(0001) surface of titanium carrying 0.8 I per nm² on the terrace, etch step *TiI2 + *I → TiI3(g) (the Ti is an adatom, and takes I from the terrace), 1.19 nm² surface cell by r²SCAN+rVV10 (remark: r2SCAN+rVV10's magnetism here may be an artefact) -> Ti-I distance at the transition state (a bond that the reaction forms) 3.21 Å, Ti-I distance at the transition state (a bond that the reaction breaks, shorter of two) 3.18 Å, Ti-I distance at the transition state (a bond that the reaction breaks, longer of two) 4.39 Å, lower bound on the transition state's imaginary frequency 28 cm-1